First-principles data

Formula & Space group & Case & Method & Remark & Result \\
\hline
hydroxylated monoclinic HfO2(-111) slab carrying 2.3 bridging and 2.3 terminal OH groups per square nanometer & - & band of the O-H stretch of hydrogen-bonded OH bonded to two Hf (the lower in wavenumber of 2 such; one mode per cell) at the reacting site after the step O-H* + MoF6 → O-MoF5* + HF, in-plane cell area of 1.3 nm² & DFT (PBEsol) & such values missed their lab check in r2SCAN+rVV10; other bonds also changed, which the equation doesn't show; the product may have lower forms & vibrational frequency in the harmonic approximation 2676 1/cm \\
clean (100) face of germanium with p(2×2)-ordered buckled dimers & - & band of the Ge-O stretch of O bonded to Ge and Mo (one mode per cell) at the reacting site after the step MoO2Cl2 → MoO2Cl* + Cl*, in-plane cell area of 1.3 nm² & r²SCAN+rVV10 & the product may have lower forms & vibrational frequency in the harmonic approximation 488 1/cm \\
reaction NiCp(NO)* → Ni(cyclo[CCHCHCHCH])(NO)* + H* on Ni-terminated δ-Ni2Si(100) (axes b < a < c) precovered with 3.8 Cl per nm² & - & in-plane cell area 1.05 nm² & optB88-vdW//rev-vdW-DF2 & the same calculation in rev-vdW-DF2 missed its lab check on clean surfaces' barriers; the layer rearranges into a higher form than its reference, and a lower one may exist; an adsorbate's ring lies on the surface, and has nearly left its metal; no saddle was found on the path & energy barrier of the proposed pathway from the adsorbed reactant 1.54 eV \\
Nb2N & P-31m & antimony at an interstitial site & RPBE on r²SCAN geometries & not checked against measurements; a lower, disordered structure isn't counted; it pushes an atom of N off its site & Sb defect formation energy (reference: elemental bulk Sb) 7.90 eV \\
P42/nmc-phase ZrO2 whose cation sites are 6.25% La and whose anion sites are 3.12% Cl & - & fully relaxed, single Zr30La2O62Cl2 SQS & DFT-LDA & not checked against measurements; the tetragonal cell is distorted, and is tetragonal only on average & mean high-frequency relative permittivity 5.51 \\
polar orthorhombic (Pca21) ZrO2 with Er on 6.25% of the cation sites and compensating vacancies on 1.56% of the O sites & - & lattice-matched to the polar phase's (111) plane under +2% biaxial strain, own minimum-energy orientation, cation disorder from a single Zr30Er2O63 SQS & HSE06 on r²SCAN+rVV10 geometries & not checked against measurements; 4f levels left out & highest occupied electronic level measured from that of the polar Pca2_1 film, with energies lined up at the anions 0.00 eV; lowest unoccupied level relative to that of the polar Pca21 film, aligned at the anions 0.00 eV \\
single Mo adatom at a type-A step edge (square microfacet) of Zn(0001) & - & - & transition-state theory on r²SCAN+rVV10 & this method missed its lab check on barriers; the adatom is metastable, as it's lower once it enters or rearranges the surface; the adatom is partly embedded, or the surface buckles under it; probably depends on the cell's size; functionals disagree on its spin; the prefactor is assumed, and may be tenfold off & k_edge per path for hopping along the step foot (T = 25 °C) 46000 s⁻¹; k_edge per path for hopping along the step foot (T = 100 °C) 2.5e+06 s⁻¹; k_edge per path for hopping along the step foot (T = 250 °C) 2.5e+08 s⁻¹; k_edge per path for hopping along the step foot (T = 400 °C) 3.5e+09 s⁻¹ \\
tetragonal (P42/nmc) Hf0.5Zr0.5O2 with La on 6.25% of the cation sites, compensating vacancies on 1.56% of the O sites and uncompensated vacancies on 1.56% of the O sites & - & stress-free, one quasi-random Hf15Zr15La2O62 cell & HSE06 on r²SCAN+rVV10 geometries & not checked against measurements; the tetragonal cell is distorted, and is tetragonal only on average & ΔE_HOMO relative to the polar Pca2_1 phase, aligned at the anions -0.57 eV; conduction band minimum relative to that of the polar Pca21 phase (aligned at the anions) 0.39 eV \\
pristine β-Ga2O3(010) & - & C atom (in C4H10Ga; bonded to 3 H and C; 2.4 Å above the adsorbate-free surface's top heavy atom) of reacted GaEt3 (split into C4H10Ga (on O) and C2H5 (on Ga)), 0.73 nm⁻² coverage & HSE06 ΔSCF on r²SCAN+rVV10 geometries & not checked against measurements; the surface is metastable, as it has a lower form; other products may be lower & BE(C 1s) − BE(C 1s of C bonded to 3 H and C in gaseous GaEt3) -0.24 eV \\
Ti2N & P4_2/mnm & zinc at the nitrogen position & RPBE on r²SCAN geometries & not checked against measurements & E_sol(Zn) vs. bulk Zn and N2 6.64 eV \\
dissociation of adsorbed CoF into adsorbed Co and adsorbed F on Co/Si-terminated CoSi2(110) & - & - & harmonic transition-state theory on rev-vdW-DF2 & this method missed its lab check on barriers & log10 k_fwd (s⁻¹) at 200 °C 4.4; log10 k_fwd (s⁻¹) at 300 °C 5.7; log10 k_fwd (s⁻¹) at 400 °C 6.6; log10 of the reverse reaction rate per site in s⁻¹ at unit coverages and 300 °C -13.9 \\
amorphous InZnO_x (In/Zn = 2/1) & - & O atom (neighbours In at 2.12 Å (which has 5 O), In at 2.13 Å (5 O), In at 2.18 Å (5 O)), pristine, quenched model 5, 1 eV broadening, energies calibrated against the measured ZnO peak & r²SCAN with a full core hole & such values missed their lab check; a learned potential made the glass & O K-edge XANES onset energy at σ = 0.25 Mb 531.56 eV; normalized first moment of the O K-edge XAS spectrum over 528–548 eV 538.06 eV; X-ray absorption peak energy Ep (O K edge, 1st of 2 peaks) 533.1 eV; O K-edge NEXAFS peak energy (2nd peak out of 2) 536.0 eV \\
polar orthorhombic (Pca21) Hf0.5Zr0.5O2 with Gd on 12.5% of the cation sites and compensating vacancies on 3.12% of the O sites & - & (111) thin film, in-plane biaxial strain 0%, one Hf14Zr14Gd4O62 quasirandom supercell, homogeneous ferroelectric switching along the Pbcm path in which O²⁻ penetrates the cation planes & r²SCAN+rVV10 & this method missed its lab check; real films switch at far lower fields & Ec,int from the path's maximum slope, forward direction 21.3 MV/cm; Ec,int from the path's maximum slope, backward direction 30.7 MV/cm \\
bare α-Al2O3(0001) & - & C atom (bonded to 3 H and B; C-B 1.61 Å) of intact adsorbed BMe3, coverage 0.73 per nm² & r²SCAN ΔSCF on r²SCAN+rVV10 geometries & not checked against measurements & core-level C 1s binding-energy shift (relative to C bonded to 3 H and B in gaseous BMe3) -0.67 eV; initial-state part of the C 1s shift (relative to C bonded to 3 H and B in gaseous BMe3) 0.64 eV; final-state (screening) part of the C 1s shift (relative to C bonded to 3 H and B in gaseous BMe3) -1.31 eV \\
splitting of surface-bound Ir(CH2CH)(C2H4)(acac) into Ir(CH2CH)(C2H4)* and acac* at Ir(100) & - & acac: acetylacetonate & harmonic transition-state theory on rev-vdW-DF2 & this method missed its lab check on barriers; the saddle has no imaginary mode on a rigid slab; the barrier may be too low, as DFT didn't follow the whole path & log10 k_fwd (s⁻¹) at 200 °C 4.7; log10 k_fwd (s⁻¹) at 300 °C 6.0; log10 k_fwd (s⁻¹) at 400 °C 6.9; log10 of the reverse reaction rate per site in s⁻¹ at unit coverages and 300 °C 2.3 \\
zinc-blende AlP & F-43m & interstitial Zn, charge +2, no free-carrier scattering, 1e20 defects/cm³ & HSE06 (partly with r²SCAN force constants) + T-matrix and Boltzmann transport & the same calculation in r2SCAN missed its lab check on dopants that give free carriers; the defect's scattering is probably a little low & lattice contribution to thermal conductivity at room temperature including boundary scattering with Lb = 20 nm 9.64 W m⁻¹ K⁻¹; lattice contribution to thermal conductivity at room temperature including boundary scattering with Lb = 100 nm 17.6 W m⁻¹ K⁻¹; lattice contribution to thermal conductivity at room temperature including boundary scattering with Lb = 1000 nm 28.5 W m⁻¹ K⁻¹ \\
single Cu adatom at a type-A step edge (square microfacet) of Ti(0001) & - & - & RPBE & - & ΔE(terrace → step foot) -0.452 eV \\
reaction of W(OH)2Br3 with H2O to form W(OH)3Br2 and HBr in the gas phase & - & - & PW6B95-D3(BJ)//ωB97X-D3(BJ) & the same calculation in ωB97M-V missed its lab check on activation energies; the saddle lies below the separated products; strong spin-orbit coupling is left out & enthalpy barrier at 298 K with respect to the free reactants on the doublet potential energy surface 13.8 kJ mol⁻¹ \\
ZnInGaO4 & R3m & fluorine at the oxygen position, ordered configuration, O site with Ga_1Zn_3 coordination, +1 charge state & HSE06 (partly with r²SCAN force constants) + T-matrix & not checked against measurements; the defect's scattering is probably a little low; a charged defect's resonance can depend on the cell's size; the real, disordered material conducts heat much less well & lowest resonance frequency in phonon scattering from the phase shifts, including broad resonances 2.5 THz \\
monoclinic (P21/c) ZrO2 with Y on 3.12% of cation sites and Cl on 1.56% of anion sites & - & fully relaxed, single Zr31YO63Cl SQS & r²SCAN+rVV10 & - & ECN(Y) 6.1; average length of bonds to Y 2.258 Å; ECN(Zr) 6.7; average length of bonds to Zr 2.146 Å; ECN(O) 3.4; average length of bonds to O 2.148 Å \\
GaN(0001) with a mixed termination of 75% Ga–NH2 and 25% Ga–NH3, after Cl replaces 8.6 × 10¹⁴ NH2 per cm² & - & reaction NH2(surface) + 1/2 Cl2(g) → Cl(surface) + 1/2 N2(g) + H2(g), surface area of 1.05 nm² per cell & RPBE//r²SCAN+rVV10 & not checked against measurements; the polar slab has an unscreened field & average reaction energy from zero to this coverage -0.86 eV \\
cleavage of Ge-O in Ge(OH)3-OH by aqueous H2O2 with retention of its O-O bond & - & associative pathway, 3 additional explicit waters, etchant concentration 1 mol/L & PBE0-D3(BJ)/SMD//B3LYP-D4 & this method missed its lab check & Gibbs free energy of activation ΔG‡ at 25 °C for the greatest climb from the reactants or any previously reached minimum 50.3 kJ mol⁻¹; log10 of the Eyring rate constant per bond (s⁻¹) at 25 °C and 1 M etchant 4.0 \\
wurtzite ZnO & P63mc & N on O's site next to Na on Zn's site, charge -1, spin 1/2, about C3v symmetry, nucleus: Zn with 1 N at 1.93 Å and 3 O at 1.98 to 2.01 Å, 1.93 Å from the atom with the most spin, mean of 3 alike & hybrid DFT (HSE06) & - & CQ(⁶⁷Zn) -17.4 MHz; η 0.84; N↑ − N↓ in the atom's Voronoi cell 0.010 electrons; s contribution to the site's PAW-sphere spin magnetisation -0.007 electrons; p-projected spin magnetization within the atom's PAW sphere -0.005 electrons; d contribution to the site's PAW-sphere spin magnetisation 0.018 electrons \\
TiSi2 & Fddd & randomly distributed substitutional Ag on Ti sites, 11.9 defects per 100 lattice sites, i.e. 36% of the Ti sublattice, static lattice, directionally averaged & r²SCAN + Kubo-Greenwood on PBEsol geometries & - & residual electrical resistivity 169 μΩ·cm; residual electrical resistivity normalized by defect concentration 14 μΩ cm per % of sites \\
GaMe3 adsorbed on Si(111), with one F on each top Si atom & - & non-dissociative adsorption, θ = 0.87 nm⁻² & HSE06-D3//r²SCAN+rVV10 & not checked against measurements; an idealized termination & adsorbate binding energy Eb (more negative = stronger binding) -0.39 eV \\
wurtzite AlN & P6_3mc & sodium at the aluminum position, charge +1, spin 3/2, about C3v symmetry, nucleus: N with 4 Al at 1.87 to 1.90 Å, 2.85 Å from the atom with the most spin, mean of 6 alike & hybrid DFT (HSE06) & - & a_iso(¹⁴N) 1.02 MHz; ¹⁴N anisotropic hyperfine constant b (A∥ = a + 2b) 0.88 MHz; ¹⁴N NQCC -0.07 MHz; N↑ − N↓ in the atom's Voronoi cell 0.044 electrons; s contribution to the site's PAW-sphere spin magnetisation 0.002 electrons; p-projected spin magnetization within the atom's PAW sphere 0.034 electrons \\
(110)-oriented GaSb with a clean surface & - & etch step (*Sb)2(*SbBr)GaBr → the surface without it + GaBr(g) (GaBr leaving; once the site has reacted with 1 Br2), surface area of 1.58 nm² per cell & rev-vdW-DF2//r²SCAN+rVV10 & not checked against measurements; it's only for a move to another site & surface reaction energy before product desorption 0.60 eV \\
chd adsorbed on Pt(111) & - & chd: 1,3-cyclohexadiene & optB88-vdW//rev-vdW-DF2 & the same calculation in rev-vdW-DF2 missed its lab check & adsorption energy ΔE_ads (exothermic negative) -2.32 eV; formation energy relative to CH4(g) and H2(g) 4.19 eV \\
bond scission in CH3CH2C* yielding CH3CHC* + H* on Si-terminated HfSi(210) (axes chosen so that b < c < a) & - & - & harmonic transition-state theory on r²SCAN+rVV10//rev-vdW-DF2 & the same calculation in rev-vdW-DF2 missed its lab check on barriers & log10 k_fwd (s⁻¹) at 200 °C 7.8; log10 k_fwd (s⁻¹) at 300 °C 8.7; log10 k_fwd (s⁻¹) at 400 °C 9.3; log10 of the reverse reaction rate per site in s⁻¹ at unit coverages and 300 °C 9.2 \\
transfer of one hydrogen atom from Si2H6* to the surface, leaving SiH3SiH2*, on NiSi(111) (Ni/Si-terminated, 2.6 preadsorbed PF3/nm²) & - & in-plane cell area 1.16 nm² & optB88-vdW//rev-vdW-DF2 & the same calculation in rev-vdW-DF2 missed its lab check on clean surfaces' barriers; the layer rearranges into a higher form than its reference, and a lower one may exist & activation energy (Ea) relative to the adsorbed reactant state 0.59 eV; reverse activation barrier from the separately adsorbed products 1.81 eV \\
O-doped InAlP2 (P4̅m2), 6.25% O_P, 1.4×10²¹ cm⁻³ & - & ordered alloy supercell, periodic charge-neutral doping, pristine r2SCAN lattice constants, SOC not included & LAK on r²SCAN geometries & not checked against measurements & valence-band shift ΔEv relative to the undoped crystal, aligned at the host cores -0.096 eV; valence-band-edge spectral weight after doping 81 %; projection of the VBM state onto O 1.3 %; minority-spin VBM minus majority-spin VBM 0.021 eV; ΔE_CBM (doped minus undoped, host cores aligned) 0.146 eV; conduction-band-edge spectral weight after doping 69 % \\
the reaction HCOOH* → CHOH* + O* on Ru(10-15) precovered with 1.2 dmpd per nm² & - & 1.69 nm² cell, dmpd: 2,4-dimethylpentadienyl & r²SCAN+rVV10//rev-vdW-DF2 & not checked against measurements & energy change of the surface reaction, each species adsorbed on its own -0.78 eV \\